Calculated properties

| Crystal | Space group | Case | Theory | Vacuum work function [eV] |
|---|---|---|---|---|
| tetragonal ordered Mg<sub>0.5</sub>Hg<sub>0.5</sub>S | P4/mmm | (110) face, 13.6-Å-thick slab | r2SCAN | 4.95 |
| CrV<sub>3</sub>O<sub>4</sub>Cl<sub>4</sub> | - | isolated sheet | PBE | 5.40 |
| VNbO4 | P-421m | (100) surface, 7.0 Å film | PBEsol | 5.22 |
| monoclinic ordered CoGe<sub>0.5</sub>Si<sub>0.5</sub> | P2<sub>1</sub> | (001) face, 17.9-Å-thick slab | PBEsol | 4.60 |
| InGaTe2 | R-3m | (11-20) surface, 6.4 Å film | PBEsol | 4.41 |
| orthorhombic CuSr<sub>2</sub>O<sub>3</sub> | Immm | (010) face, 3.9-Å-thick slab | PBE | 3.36 |
| β-MoB | - | (001) face, 10.7-Å-thick slab | PBEsol | 4.39 |
| hexagonal WHfN<sub>2</sub> | P-6m2 | (11-20) face, 8.8-Å-thick slab | LDA | 4.45 |